Calculated properties

Calculations on the sublimation 1/2 In2(dmae)2(Me)4(s) → InC6H16NO(g) (molecular crystal, space group Pna21) with r2SCAN-D4//rev-vdW-DF2 (remark: the same calculation in rev-vdW-DF2 missed its lab check on differences between like compounds) yield a static sublimation energy (no vibrations) of 132.9 kJ/mol and a sublimation enthalpy at 298 K of 127.6 kJ/mol. Calculations on a single interstitial Rh atom in a-ZrSiO4 (q = 0, average of the lowest-energy sites of the cells) with PBEsol on r2SCAN geometries (remark: not checked against measurements; a learned potential made the glass) yield a solution energy (against bulk Rh) of 2.82 eV and a solution energy (against a free Rh atom) of -3.85 eV. Calculations on La on Zr's site next to La on Zr's site in ZrSiO4 [I41/amd] (charge +2, spin 2, about C2 symmetry, nucleus: O with 1 Si at 1.65 Å and 2 Zr at 2.20 to 2.30 Å, 2.3 Å from the atom with the most spin, mean of 2 alike) with PBEsol on HSE06 geometries (remark: the defect's images may have set the spin's place) yield an isotropic ¹⁷O hyperfine coupling a of -7.34 MHz, an axial ¹⁷O hyperfine coupling b (A∥ = a + 2b) of -10.8 MHz, a quadrupole coupling eQVzz/h of ¹⁷O of 3.00 MHz and a net spin on the atom (in its Voronoi cell) of 0.276 electrons. Calculations on an As dangling bond (backed by one Al, one Ga and one In) with added S near the interface of Al2O3 on As-terminated In0.5Ga0.5As(001) (0.8 Å from interface 2 on the In0.5Ga0.5As side, bottom As-terminated In0.5Ga0.5As(001) surface in contact with Al2O3) with HSE06 (remark: one site in one model; the site was built around H, so may be tight; a lower structure may be missing; the passivant also bonds to other atoms; a nearby site is lower; a lower state of another sort isn't counted; not checked against measurements) yield a binding energy (positive if bound) relative to a free S atom (charge -1 before and after) of 3.59 eV and a binding energy (positive if bound) relative to a free S atom (Fermi level at the CBM of In0.5Ga0.5As) of 3.59 eV. Calculations on Mg dissolved in VN [P-6m2] (chemical potentials bounded by the elemental phases or spontaneous vacancy formation, competing compounds not considered) with RPBE on r2SCAN geometries (remark: not checked against measurements; a structure wasn't relaxed in its final electronic state) yield an equilibrium activation energy of diffusion as an interstitial, from its most stable site (V-rich) of 8.37 eV and an equilibrium activation energy of diffusion as an interstitial, from its most stable site (N-rich) of 10.32 eV. Calculations on vanadium incorporated on the B sublattice in cubic BAs (lowest-energy configuration for each charge state) with HSE06 (remark: not checked against measurements) yield an isotropic principal value of the elastic dipole (positive if it expands the crystal) (charge 0) of 16.3 eV. Calculations on ZrO2:(La,V) in the polar Pca2₁ phase, on 3.12% and 3.12% of cation sites respectively (cell relaxed to zero stress, single Zr30LaVO64 SQS, lowest-energy polarization inversion path found with no imposed uniformity, 32 f.u.) with r2SCAN+rVV10 (remark: not checked against measurements) yield a switching barrier of 12.8 meV per formula unit. Calculations on a Si atom (in Cl5Si2; bonded to 3 Cl and Si) of reacted Si2Cl6 (split into Cl5Si2 (on O) and Cl (on Zn)) on hydroxylated (0001) surface of wurtzite ZnO with 5.6 bridging OH groups per nm² (at a coverage of 0.92/nm²) with r2SCAN+rVV10 (remark: the slab has an unscreened polarization field; other products may be lower) yield a shortest bond length Si-Cl of 2.04 Å, a longest bond length Si-Cl of 2.08 Å, a bond length Si-Si of 2.34 Å and a height above the adsorbate-free surface's top heavy atom of 2.8 Å.